{"formula": "Pd₅ZnP", "sg": "P4/mmm", "case": "S_P center, substitution level 1/4", "xc": "DFT (PBEsol)", "energy of substitution [eV]": 0.95}
{"formula": "NiNb₂S₄Se₂", "sg": "C2/m", "xc": "HSE03", "calculated bandgap energy [eV]": 0.00}
{"formula": "ordered Ba₀.₅Sr₀.₅PtGa", "sg": "P-3m1", "xc": "r2SCAN meta-GGA", "formation energy [eV atom⁻¹]": -0.87}
{"formula": "sillimanite (Al₂SiO₅)", "case": "As_O center (next to 1 Si), substitution level 1/20", "xc": "WC", "total spin magnetic moment of the cell [μ_B]": 1, "largest single-site spin moment (m_max) [μ_B]": 0.283}